O2* dissociation to 2 O* on CO/Ir(111) at a coverage of 7.8 CO/nm², slab area 1.03 × 10⁻¹⁴ cm² per cell | harmonic transition-state theory on rev-vdW-DF2 (remark: this method missed its lab check on clean surfaces' barriers) | base-10 logarithm of the forward reaction rate constant in s⁻¹ at 200 °C 11.5 | base-10 logarithm of the forward reaction rate constant in s⁻¹ at 300 °C 11.8 | base-10 logarithm of the forward reaction rate constant in s⁻¹ at 400 °C 12.0 | log10(k_rev/s⁻¹) at 300 °C, per site at unit coverages -7.0